{"formula": "BaSrAg2P2", "sg": "P-3m1", "case": "holes", "xc": "HSE06 + SOC", "absolute Seebeck coefficient S(T = 600 K) at doping level N = 1e+18 cm⁻³ [μV/K]": 473, "absolute Seebeck coefficient S(T = 600 K) at doping level N = 1e+19 cm⁻³ [μV/K]": 281, "absolute Seebeck coefficient S(T = 600 K) at doping level N = 1e+20 cm⁻³ [μV/K]": 113}
{"formula": "orthorhombic HfNiSi", "sg": "Pnma, No. 62", "case": "n-type conduction", "xc": "HSE06 + SOC", "absolute Seebeck coefficient S(T = 600 K) at doping level N = 1e+18 cm⁻³ [μV/K]": -34, "absolute Seebeck coefficient S(T = 600 K) at doping level N = 1e+19 cm⁻³ [μV/K]": -36, "absolute Seebeck coefficient S(T = 600 K) at doping level N = 1e+20 cm⁻³ [μV/K]": -46, "absolute Seebeck coefficient S(T = 600 K) at doping level N = 1e+21 cm⁻³ [μV/K]": -75}
{"formula": "cubic TiIrZnAl", "sg": "F-43m, No. 216", "case": "holes in the valence band", "xc": "HSE06 + SOC", "absolute Seebeck coefficient S(T = 600 K) at doping level N = 1e+18 cm⁻³ [μV/K]": 620, "absolute Seebeck coefficient S(T = 600 K) at doping level N = 1e+19 cm⁻³ [μV/K]": 510, "absolute Seebeck coefficient S(T = 600 K) at doping level N = 1e+20 cm⁻³ [μV/K]": 319, "absolute Seebeck coefficient S(T = 600 K) at doping level N = 1e+21 cm⁻³ [μV/K]": 165}
{"formula": "tetragonal Ti2Pt2GaSb", "sg": "I-42d, No. 122", "case": "n-type conduction", "xc": "r2SCAN + SOC", "remark": "The undoped crystal's own electrons and holes change the coefficient by 10 μV/K or more up to 10¹⁹ per cm³ at 900 K, and the second set's often at heavier doping and lower temperature too. Those values hang on the gap, and on giving electrons and holes the same relaxation time. HSE06 gives these bands a gap of 1.34 eV", "absolute Seebeck coefficient S(T = 600 K) at doping level N = 1e+18 cm⁻³ [μV/K]": -652, "absolute Seebeck coefficient S(T = 600 K) at doping level N = 1e+19 cm⁻³ [μV/K]": -464, "absolute Seebeck coefficient S(T = 600 K) at doping level N = 1e+20 cm⁻³ [μV/K]": -273, "absolute Seebeck coefficient S(T = 600 K) at doping level N = 1e+21 cm⁻³ [μV/K]": -118}
{"formula": "Ca6ZrS8", "sg": "Fm-3m", "case": "holes", "xc": "HSE06 + SOC", "absolute Seebeck coefficient S(T = 600 K) at doping level N = 1e+18 cm⁻³ [μV/K]": 680, "absolute Seebeck coefficient S(T = 600 K) at doping level N = 1e+19 cm⁻³ [μV/K]": 482, "absolute Seebeck coefficient S(T = 600 K) at doping level N = 1e+20 cm⁻³ [μV/K]": 290, "absolute Seebeck coefficient S(T = 600 K) at doping level N = 1e+21 cm⁻³ [μV/K]": 129}
{"formula": "CuScZrSe4", "sg": "Imma", "case": "electrons", "xc": "HSE06 + SOC", "absolute Seebeck coefficient S(T = 600 K) at doping level N = 1e+18 cm⁻³ [μV/K]": -204, "absolute Seebeck coefficient S(T = 600 K) at doping level N = 1e+19 cm⁻³ [μV/K]": -221, "absolute Seebeck coefficient S(T = 600 K) at doping level N = 1e+20 cm⁻³ [μV/K]": -99}
{"formula": "monoclinic Sr2Mg(BO3)2", "sg": "C2/m, No. 12", "case": "holes in the valence band", "xc": "HSE06 + SOC", "absolute Seebeck coefficient S(T = 600 K) at doping level N = 1e+18 cm⁻³ [μV/K]": 730, "absolute Seebeck coefficient S(T = 600 K) at doping level N = 1e+19 cm⁻³ [μV/K]": 532, "absolute Seebeck coefficient S(T = 600 K) at doping level N = 1e+20 cm⁻³ [μV/K]": 335, "absolute Seebeck coefficient S(T = 600 K) at doping level N = 1e+21 cm⁻³ [μV/K]": 149}
{"formula": "C10H12N2O4Zn", "sg": "P2/c", "case": "electrons", "xc": "r2SCAN + SOC", "remark": "The electrons are so heavy that they may hop rather than move in bands, which the calculation assumes", "absolute Seebeck coefficient S(T = 600 K) at doping level N = 1e+18 cm⁻³ [μV/K]": -750, "absolute Seebeck coefficient S(T = 600 K) at doping level N = 1e+19 cm⁻³ [μV/K]": -552, "absolute Seebeck coefficient S(T = 600 K) at doping level N = 1e+20 cm⁻³ [μV/K]": -353, "absolute Seebeck coefficient S(T = 600 K) at doping level N = 1e+21 cm⁻³ [μV/K]": -151}